Computed values

| Crystal | Space group | Theory | Volume per atom [Å³ per atom] |
|---|---|---|---|
| tetragonal Ag2 Be1 Se4 Si1 | #82 | DFT (PBEsol) | 21.8 |
| TaV3Ga2C2 | P3m1 | SevenNet-0 (machine-learned potential) | 12.7 |